Computed values

| formula | system | functional | remark | result |
|---|---|---|---|---|
| gaseous HfEt(NMe2) | name: (dimethylamido)(ethyl)hafnium | PBE0-D3(BJ)//ωB97X-D3(BJ) | not checked against measurements; the spin-orbit correction may lower a closed shell slightly too much | vertical ionization potential 6.05 eV; IE_ad (rearranged cation structure) 5.67 eV |
| gaseous SiCl3(NCO) | name: trichloro(isocyanato)silane | B2GP-PLYP-D3(BJ)//ωB97X-D3(BJ) | not checked against measurements | vertical ionization potential 11.77 eV; IP_ad 11.24 eV; EA_ad 0.66 eV; first VDE of the corresponding monoanion 2.90 eV |
| gaseous Bi(SiH3)3 | name: tris(silyl)bismuth | CCSD(T)//ωB97X-D3(BJ) | not checked against measurements | vertical ionization potential 8.73 eV; IP_ad 7.82 eV; EA_ad 0.43 eV; first VDE of the corresponding monoanion 1.40 eV |
| gaseous TaHCl3 | name: trichlorohydridotantalum | ωB97M-V//ωB97X-D3(BJ) | not checked against measurements | vertical ionization potential 7.84 eV; IP_ad 7.44 eV; vertical electron affinity 1.42 eV; EA_ad 1.72 eV; first VDE of the corresponding monoanion 2.09 eV |
| gaseous CrOCl | name: chlorooxochromium | B2GP-PLYP-D3(BJ)//ωB97X-D3(BJ) | not checked against measurements; spin-contaminated | vertical ionization potential 9.83 eV; vertical electron affinity 1.96 eV; EA_ad 2.18 eV; first VDE of the corresponding monoanion 2.20 eV |
| gaseous HfEt(NMe2)3 | name: tris(dimethylamido)(ethyl)hafnium | r2SCAN-D4//ωB97X-D3(BJ) | not checked against measurements | vertical ionization potential 6.98 eV; IE_ad (rearranged cation structure) 6.73 eV |
| gaseous LaBr3 | name: lanthanum tribromide | B2GP-PLYP-D3(BJ)//ωB97X-D3(BJ) | - | vertical ionization potential 10.43 eV |
| gaseous RuCl2(CO)2 | name: dicarbonyldichlororuthenium | r2SCAN-D4//ωB97X-D3(BJ) | not checked against measurements | vertical ionization potential 9.36 eV; vertical electron affinity 2.06 eV; EA_ad 3.16 eV; first VDE of the corresponding monoanion 4.36 eV |